formula & system & method & Ω_rel at q = 0 [Å3] & formation energy sensitivity to equibiaxial tensile strain in the (001) plane for the defect with charge 0, ∂E_form/∂ε [meV/%] & lowest slope of formation energy vs. tensile strain among defect orientations, uniaxial stress along [110], charge 0 [meV/%] & strain sensitivity of the defect formation energy under [110] uniaxial tensile stress, signed maximum over orientations (q = 0) [meV/%] \\
\hline
diamond-cubic germanium & P_{Ge}–P_{Ge} complex, lowest-energy structure taken separately for each charge & DFT-HSE06 & -1.7 & 10 & -61 & 71 \\